LAK on r²SCAN geometries gives a Zn atom (bonded to 4 O at 1.90 to 2.02 Å) in a-In-Zn-O (cation ratio In:Zn = 1:2) (quenched, defect-free, sample ID 3) (remark: such values missed their lab check; a learned potential made the glass) a zinc-67 quadrupolar coupling C_Q of -10.6 MHz.

DD-PBE0 on HSE06 geometries predicts that Mg at the Ga position adjacent to a P vacancy in zinc-blende GaP (F-43m, cubic) (charge +1, spin 1/2, about C3v symmetry, nucleus: P with 4 Ga at 2.36 to 2.37 Å, 5.78 Å from the atom with the most spin, mean of 3 alike) (remark: this charge is never the stable one) has an atomic spin population (Voronoi partitioning) of 0.007 electrons.

rev-vdW-DF2 on r²SCAN+rVV10 geometries gives isolated Nb atom on substrate-free 1T-ZrS2 single layer with a cross-layer S vacancy pair on nearest-neighbour top and bottom sites (remark: not checked against measurements; the empty opening is metastable) a through-plane migration barrier across the sheet from the landing site of 1.75 eV.

CCSD(T) with measured sublimation enthalpies and rev-vdW-DF2's formation energy of the solid gives the reaction of 4 TiF4(g) with 6 SiH2I2(g) to give TiSi2(s), 3 TiI4(g), 4 SiF4(g) and 6 H2(g) a ΔH(298 K) of reaction of -8.31 eV.

LAK on r²SCAN geometries gives an O atom (bonded to 3 Ga; 2.79 Å from the defect) (the higher in coupling of 2 such) at an O vacancy holding one H (charge +1; as H on metal; the missing O was bonded to 3 Ga; nearest metals Ga at 1.7 Å, Ga at 2.3 Å, Ga at 2.5 Å, Ga at 2.9 Å and Ga at 3.3 Å) in a-Ga-Zn-O (cation ratio Ga:Zn = 5:1) (remark: such values missed their lab check; a learned potential made the glass) a C_Q(¹⁷O) of 5.80 MHz.

HSE06 gives Hf substituting for In near the a-HfO2/a-In3GaZn2O8 interface (layer: amorphous In3GaZn2O8, distance from interface 1: 1.5 Å, bonded atoms: 5 O) (remark: one site in one model; shallow levels aren't counted) an equilibrium charge state over the entire bandgap of amorphous In3GaZn2O8 of 1 e.

HSE06 predicts that an Ag interstitial in monoclinic HfO2 (charge +2, spin 1/2, about Ci symmetry, nucleus: O with 1 Ag at 2.07 Å and 3 Hf at 2.17 to 2.20 Å, 2.07 Å from the atom with the most spin, mean of 2 alike) has a ¹⁷O principal hyperfine coupling constant (smallest in magnitude) of -13.6 MHz, a principal component of A(¹⁷O) with the second-largest magnitude of -13.8 MHz, a ¹⁷O principal hyperfine coupling constant (largest in magnitude) of -90.2 MHz and a core spin-polarisation contribution to A_iso(¹⁷O) of 21.5 MHz.

rev-vdW-DF2 predicts that WF6* → WF5* + F* on W-precovered, Si-terminated tetragonal WSi2(112) (18.5 W/nm²) (supercell area of 1.24 nm²) (remark: this method missed its lab check on clean surfaces' barriers; the layer is metastable; only an estimate, as no saddle converged; it binds differently on the clean surface; the clean surface's value is doubtful) has a difference in gas-referenced transition-state energy between the covered and clean surfaces (covered − clean) of -3.68 eV.